Al4ZrC4 [P-3m1] by DFT-r2SCAN => modulus of rigidity 130.4 GPa, Young's modulus E 317 GPa
Ag4SiO4 [P42/n] by DFT-PBEsol => modulus of rigidity 14 GPa, Young's modulus E 39 GPa
strontium copper tellurate (Sr2CuTeO6) [I4/m] by r2SCAN+U => modulus of rigidity 55 GPa, Young's modulus E 146 GPa
AuCaP [P6_3/mmc] by DFT-PBEsol => modulus of rigidity 39 GPa, Young's modulus E 99 GPa
ZrHf5N5 [C2/m] by DFT-r2SCAN => modulus of rigidity 141 GPa, Young's modulus E 356 GPa
defect chalcopyrite manganese thiogallate by DFT-r2SCAN => modulus of rigidity 24 GPa, Young's modulus E 62 GPa
Sn3Mg [Pm-3m] by DFT-r2SCAN => modulus of rigidity 12 GPa, Young's modulus E 34 GPa
Fe3Zr2Ge [P6_3/mmc] by DFT-r2SCAN => modulus of rigidity 91 GPa, Young's modulus E 222 GPa
copper germanium telluride (Cu2GeTe3) [Imm2] by r2SCAN+rVV10 => modulus of rigidity 25 GPa, Young's modulus E 66 GPa
Zn2MgAs2 [P-3m1] by r2SCAN+rVV10 => modulus of rigidity 37 GPa, Young's modulus E 96 GPa
Al2Cu4Ti3 [I4/mmm] by DFT-r2SCAN => modulus of rigidity 74 GPa, Young's modulus E 187 GPa
Sm2Ge2O7 [C2/m] by DFT-r2SCAN => modulus of rigidity 43 GPa, Young's modulus E 116 GPa
famatinite Cu3SbS4 [I-42m] by DFT-r2SCAN => modulus of rigidity 30 GPa, Young's modulus E 80 GPa
GdVO3 [Pnma] by r2SCAN+U => modulus of rigidity 90 GPa, Young's modulus E 234 GPa
Ba2MnO6H6 [P2_1/c] by r2SCAN+U => modulus of rigidity 20 GPa, Young's modulus E 53 GPa
YBeBi [Cmcm] by r2SCAN+rVV10 => modulus of rigidity 22 GPa, Young's modulus E 56 GPa
Sn2In3Ba [P-3m1] by r2SCAN+rVV10 => modulus of rigidity 18 GPa, Young's modulus E 46 GPa
Rh3Ca2P [R-3m] by DFT-r2SCAN => modulus of rigidity 54 GPa, Young's modulus E 142 GPa
Cd4HgS5 [R3m] by r2SCAN+rVV10 => modulus of rigidity 15 GPa, Young's modulus E 43 GPa
PaCs2F6 [P-3m1] by r2SCAN+rVV10 => modulus of rigidity 13 GPa, Young's modulus E 33 GPa
V4CuLi3O12 [C2] by r2SCAN+rVV10 => modulus of rigidity 15 GPa, Young's modulus E 39 GPa
Ti8O13 [P-1] by r2SCAN+U+rVV10 => modulus of rigidity 71 GPa, Young's modulus E 190 GPa
InNi2Nd2 [P4/mbm] by r2SCAN+rVV10 => modulus of rigidity 34 GPa, Young's modulus E 89 GPa
Au2CuLa2 [C2/m] by DFT-r2SCAN => modulus of rigidity 13 GPa, Young's modulus E 37 GPa
Ir7Fe5 [I-4m2] by DFT-r2SCAN => modulus of rigidity 117 GPa, Young's modulus E 306 GPa
Cu2Ge [Pnma] by DFT-r2SCAN => modulus of rigidity 24 GPa, Young's modulus E 68 GPa
GaTb3C [Pm-3m] by DFT-r2SCAN => modulus of rigidity 66.6 GPa, Young's modulus E 157 GPa
ZrBa6O8 [Fm-3m] by r2SCAN+rVV10 => modulus of rigidity 43 GPa, Young's modulus E 109 GPa
tetragonal zirconia by DFT-r2SCAN => modulus of rigidity 71 GPa, Young's modulus E 188 GPa [experiment: Young's modulus 200 GPa (tetragonal, ceramic); ZrO2 (baddeleyite, P21/c): shear modulus 97 GPa]
CoCrGe [P6_3/mmc] by DFT-r2SCAN => modulus of rigidity 67 GPa, Young's modulus E 177 GPa
YTi2O5 [Pmn21] by r2SCAN+U => modulus of rigidity 51 GPa, Young's modulus E 131 GPa
ScBi2S4Br [P2_1/m] by r2SCAN+rVV10 => modulus of rigidity 14 GPa, Young's modulus E 36 GPa